Simulation summary

compound; space group; method; computed band gap [eV]
CaCs2Mn2Te4; C2/m; HSE; 2.85